compound & space group & functional & remark & result \\
\hline
Co3Ge4 & C2/m & DFT-r2SCAN & - & magnetization M 0.00 μ_B/atom \\
La$_{8}$Au$_{2}$C & #12 & DFT-r2SCAN & - & elastic stiffness C46 -4.5 GPa \\
LaNpO$_{2}$Cl$_{2}$ & #99 & DFT-r2SCAN & - & magnitude of the spin contribution to the neptunium magnetic moment in the presence of SOC 3.28 μB \\
BaCuF$_{6}$ & #166 & DFT-r2SCAN & - & CIE 1976 lightness 47; a* value -17; CIE 1976 b* coordinate -5; colour coordinate C* (CIELAB) 17 \\
La$_{4}$YMg & #123 & DFT-r2SCAN & - & unscreened Drude plasma frequency ħω_p 3.20 eV; smallest eigenvalue of the unscreened plasma frequency tensor 2.48 eV; lowest plasmon frequency 10.32 eV; negative of the ratio of the real to the imaginary part of the permittivity at 633 nm 0.43; fraction of incident sunlight absorbed by an opaque specimen 34 %; T$_{vis}$ of a 10 nm film 23 % \\
Ca$_{5}$TiN$_{4}$F$_{2}$ & #38 & DFT-r2SCAN & - & energy separation between the two highest valence bands 0.00 eV \\
MoZn & #139 & DFT-r2SCAN & - & reflectance at 450 nm 53 %; reflectance at 550 nm 55 %; reflectance at 633 nm 54 %; reflectance at 650 nm 55 % \\
CoC4O4·6H2O & P21/c & r²SCAN+U+rVV10 & - & heat of formation -0.96 eV atom⁻¹ \\
PbYbBr$_{4}$ & #10 & r²SCAN+rVV10 shifted to the HSE06 gap & - & refractive index extrapolated to infinite wavelength 2.00; ion-clamped dielectric constant 4.00; refractive index n (λ = 589 nm) 2.12; optical birefringence (λ → ∞) 0.150; Δn at 589 nm 0.239; direct absorption onset at α = 1 μm⁻¹ 2.38 eV \\
FeCoPt6 & P4/mmm & DFT-r2SCAN & metallic, and in good metals electrons carry most of the heat & B/G 2.65; longitudinal speed of sound 4.50 km s⁻¹; S-wave velocity V$_{S}$ 2.25 km s⁻¹; average acoustic velocity 2.53 km s⁻¹; θ$_{D}$ 308 K; κ$_{L}$,min 0.84 W m⁻¹ K⁻¹ \\
SrZrO2S & P4mm & DFT-r2SCAN & - & m*$_{DOS}$ (electrons) 2.2 m_e; conduction-band effective DOS at 300 K 8e+19 per cm³; ΔE to next CB 0.83 eV; hole effective mass 1.3 m_e; density-of-states mass m$_{d}$* for holes 3.1 m_e; effective density of states in the valence band at 300 K 1.4e+20 per cm³ \\
Zr$_{4}$CoSi & #124 & DFT-r2SCAN & - & ρ 6.59 g/cm3 \\